Q: What does HSE give for Ca2Sn3PbTe6 (#5)?
A: The calculated E_g is 1.1 eV.